When dicarbonyl(cyclopentadienyl)(ethyl)ruthenium adsorbed on non-crystalline HfO2 with 6.7 surface OH groups per square nanometer (1.19 nm² slab cell, gas phase at 10 Pa) is calculated with transition-state theory on r2SCAN+rVV10 (remark: not checked against measurements; one patch of a glass that a learned potential made), the log10 of the fractional coverage of physisorbed or chemisorbed intact molecules in equilibrium with the gas at 250 °C, not counting reactions is -5.0.

We ran RPBE on rescaled r2SCAN geometries on an excess chlorine atom in a-TaN (average over simulation cells, lowest-energy site half occupied, in equilibrium with Cl2 treated as an ideal gas) (remark: not checked against measurements; a most stable site has a host atom moved to another place, and a lower one may have been missed; the glass itself settled at a site, which makes this unsure; a learned potential made the glass) and found that its common logarithm of the gas pressure p (bar) at 25 °C is 4.5, its common logarithm of the gas pressure p (bar) at 100 °C is 5.5 and its common logarithm of the gas pressure p (bar) at 400 °C is 7.2.

When EtOH adsorbed on bare AlN(10-10) (intact molecule, surface coverage 1.08 nm^-2) is calculated with r2SCAN+rVV10 (remark: at best metastable, as a reacted form is lower in r2SCAN+rVV10), the total Bader charge summed over the adsorbate atoms, net of nuclear charge is -0.06 e and the change in vacuum level on adsorption is -1.12 eV.

When the surface step Ti(C2H5)Cl3* + H* ⟶ TiCl3* + C2H6* on Al3Ti(110) terminated by Al is calculated with rev-vdW-DF2 (remark: this method missed its lab check), the barrier height from the separately adsorbed reactants is 0.84 eV.